First-principles data

crystal  space group  system  functional  remark  electron affinity [eV]  observed
KICl2  C2/c  (001) surface, 4.3 Å film  SG4  -  3.36  -
InMgCsAs2(010) surface  C2/m  slab thickness = 8.8 Å  r²SCAN  -  2.89  -
Pt3TeS4Se  R3  2D sheet, 2-layer-thick film  r2SCAN+rVV10  doubtful  4.15  -
stannite InZn2CuS4(100) surface  -  slab thickness = 13.6 Å  HSE06  -  3.41  -
ScSe2  P-1  2D sheet, 3-layer-thick film  rVV10  -  4.96  -
tetragonal GaAgS2(110) surface  -  slab thickness = 8.0 Å  r²SCAN  -  4.01  -
In2GeS(110) surface  I-42d  slab thickness = 6.3 Å  PBEsol  -  4.31  -
RhTeBr  P21/m  2D sheet, 4-layer-thick film  LDA  -  5.57  -
GaMgNO(100) surface  Pca21  slab thickness = 5.6 Å  PBEsol  -  3.37  -
BiSb3S3Te3  Pm  sheet, 1 layer  HISS+SOC  doubtful  4.45  -
MgSO4  I41/amd  (100) surface, 9.9 Å film  HSE06  -  1.74  -
V2O5  C2/m  sheet, 1 layer  r²SCAN  -  6.72  V2O5 (Pmmn): electron affinity = 6.46 eV
P  P-3m1  2D sheet, 2-layer-thick film  HSE06+D3(BJ)  -  4.19  -
Ag2Ba2S2Se(001) surface  C2/m  slab thickness = 5.9 Å  rev-vdW-DF2  -  3.04  -
antifluorite Mg2Ge(110) surface  Fm-3m  slab thickness = 9.0 Å  MGGAC  -  3.00  -
Cs3GaF6  R-3  (11-20) surface, 6.7 Å film  r²SCAN  -  0.93  -
AgIBr2  C2/m  (100) surface, 3.7 Å film  PBEsol  -  4.52  -
VBiO4(100) surface  C2  slab thickness = 12.6 Å  MS2  -  4.78  -
Mg2CdZnO4  I-42m  (100) surface, 9.4 Å film  PBEsol  -  5.92  -
Rb4SSe(101) surface  P4/mmm  slab thickness = 9.0 Å  r²SCAN  -  0.88  -
LaCN2F(100) surface  Cmcm  slab thickness = 3.8 Å  optPBE-vdW  -  3.08  -
Sc2S2Se(100) surface  Immm  slab thickness = 11.1 Å  rev-vdW-DF2  -  4.15  -
NaRbS(100) surface  P4/nmm  slab thickness = 4.7 Å  HSE06  -  0.92  -
Ca4GeS5  I4  (100) surface, 4.4 Å film  HSE06  -  2.73  -
CrNa2F4(010) surface  P21/c  slab thickness = 4.7 Å  PBEsol  -  1.83  -
RbNbCl6  R-3m  (11-20) surface, 19.2 Å film  HSE12s  -  5.08  -
Sr4BaO5(010) surface  C2/m  slab thickness = 3.7 Å  HSE06  -  1.02  -
HBiSe2O6  -  neutral oxygen vacancy defect (site 5 of 6) in a sheet, 30-atom supercell  r²SCAN  doubtful  2.47  -
AlN(110) surface  P42/mnm  slab thickness = 16.8 Å  HLE17  -  3.63  AlN (wurtzite, P63mc): electron affinity = 1.9 eV (298 K)
SrTe2(100) surface  I4/mcm  slab thickness = 13.8 Å  r2SCAN+SOC  -  3.63  -
KCuTe  -  (11-20) film, about 11 Å thick (on the ordered crystal's own axes), with Na for the outermost K  r²SCAN  -  2.95  -
Sc3GaN4  C2/m  (010) surface, 6.2 Å film  r2SCAN+rVV10+SOC  -  2.28  -